formula; symmetry; system; method; result
YSc2Ga3N6; #12; Al_Ga (site 1 of 2), substituted fraction x = 1/9; SCAN0; "theoretical widest gap near the Fermi level 3.580 eV; theoretical gap between filled and empty levels 3.580 eV"
Nb15In; #221; neutral In_Nb (site 2 of 4), supercell of 32 atoms, under indium-rich conditions; r²SCAN; formation energy -0.28 eV